crystal, symmetry, case, method, structural energy difference relative to the R3m form [meV atom⁻¹]
2H-carborundum, No. 186, wurtzite input cell, r2SCAN+D4, 3.43